DFT results

- holmium dodecaboride (HoB12) (Fm-3m, No. 225): SevenNet-l3i5 (machine-learned potential) mean atomic volume 8.1 A^3/atom
- Pd5In2Ge (Pbam, No. 55): r2SCAN mean atomic volume 16.2 A^3/atom
- YSc2InN4 (P2/m, No. 10): r2SCAN mean atomic volume 12.6 A^3/atom
- RbLi2F3 (Immm, No. 71): r2SCAN mean atomic volume 12.1 A^3/atom
- Zn4Cu3Ag (R-3m): PBEsol mean atomic volume 13.1 A^3/atom
- Mo8C3P (P422, No. 89): HSE06 mean atomic volume 12.1 A^3/atom
- Ba3As2O2Se6 (P-3m1, No. 164): PBEsol mean atomic volume 27.8 A^3/atom
- NiCu5 (P-3m1, No. 164): PBEsol mean atomic volume 11.1 A^3/atom